Simulation summary

formula & symmetry & method & result \\
\hline
rhombohedral Co11VO16 & R-3m & r2SCAN+U & net moment 0.0 μB per atom \\
trigonal BaCd(SO4)2 & P-3c1 & HSE & energy of formation -1.9 eV per atom \\
tetragonal Fe2ReO6 & P42/mnm & PBE, unrelaxed & mean altermagnetic splitting in PBE 0.104 eV; largest altermagnetic splitting in PBE 0.57 eV; spin polarisation of a current along its best direction in PBE 19 %; largest site moment in PBE 3.30 μB \\
hexagonal Ta2MnFe3 & P63/mmc & r²SCAN & self-consistent anisotropy field in r2SCAN -64.4 T; self-consistent magnetic hardness κ in r2SCAN 0.00; self-consistent bound on the energy product in r2SCAN 0 kJ/m³; magnetisation μ0M in r2SCAN 0.30 T \\
cubic Mn2Sb2O7 & Fd-3m & r2SCAN+U & calculated band gap 0.8 eV \\
cubic Cs2NaCeCl6 & Fm-3m & r2SCAN+rVV10 & density 3.34 g/cm³; energy above competing phases 1 meV/atom; cohesive energy 4.00 eV/atom \\
monoclinic NpAu2Ge2 & C2/m & r²SCAN & volume 20 Å³ per atom \\
cubic Cs2PdI6 & Fm-3m & r2SCAN+rVV10 & density 5.23 g/cm³; energy above competing phases -27 meV/atom; cohesive energy 2.58 eV/atom \\